a-In–Ga–Zn–O with cation ratio In:Ga:Zn = 3:1:2, In atom (bonded to 6 O; 3.52 Å from the defect) at an O vacancy (charge 0; the missing O was bonded to 1 In, 1 Ga and 2 Zn; nearest metals Ga at 1.7 Å, Zn at 1.8 Å, Zn at 1.9 Å, In at 2.6 Å and Ga at 3.3 Å); DFT-r2SCAN (remark: not checked against measurements; a learned potential made the glass; with the core hole its sign may differ); initial-state contribution to the In 1s binding energy shift from the average over In atoms in the defect-free film 0.13 eV; initial-state In 1s core-level binding energy shift relative to the same atom in the defect-free structure 0.12 eV
Si$_{44}$N$_{62}$H$_{26}$ model of a-SiN:H with 20% hydrogen content, reaction Si-N + H2O → Si-OH + H-N of one molecule with one Si-N bond, at one 1.8 Å bond picked as typical, with the attacked Si bonded to 4 N, and the leaving N to 3 Si at angles of 113° and 140° to the bond; r2SCAN+rVV10 (remark: this method missed its lab check on reaction energies; the glass is a bond-switching model; the attacked bond doesn't fully break; includes a lasting rearrangement of the glass); energy of reaction from the separated gas molecule and glass, negative when energetically favored 1.25 eV